formula, case, theory, remark, result
substitutional carbon (C_O) with additional hydrogen near the a-HfO2/a-InGaZnO4 heterointerface, "depth in a-InGaZnO4 = 3.1 Å, relative to interface 1", r2SCAN, one site in one model; a metastable level in HSE06; the glass itself may hold the carrier; the passivant doesn't stay bonded at the defect; includes a wider rearrangement of the stack; an unsure charge correction; its depth differs with its charge; the same calculation in HSE06 missed its lab check, (+6/+5) charge transition level above the a-InGaZnO4 VBM 0.01 eV
"amorphous multicomponent oxide with In, Ga and Zn cations in a mole ratio of 3:1:1", "O atom (bonded to 3 In and 1 Zn; 3.78 Å from the defect) at interstitial H (charge +1; as a hydroxyl; nearest metals In at 2.6 Å, Ga at 2.7 Å, In at 2.7 Å, In at 2.9 Å and In at 3.0 Å)", HSE06 on r²SCAN geometries, such values missed their lab check; a learned potential made the glass, ¹⁷O quadrupole coupling constant (C_Q) 2.51 MHz